DFT results

* clean W(110) vs. amorphous Al$_2$O$_3$ with 7.2 OH/nm², initial uptake of tetrakis(dimethylamido)hafnium after the inhibitor bis(dimethylamino)dimethylsilane (100 Pa; a layer with a one-molecule gap in each cell wherever it stays), under 10 Pa of precursor: transition-state theory on optB88-vdW//r2SCAN+rVV10 (no better than guessing on published processes) (remark: r2SCAN+rVV10 missed its lab check on sticking probabilities; first steps on ideal surfaces, not a film's selectivity; one patch of a glass that a learned potential made; the slab has a lower form; this approach missed its lab check on selectivity; uptake on W(110) may be too high) log10 of the uptake rate on W(110) over that on Al2O3 (150 °C) 0.0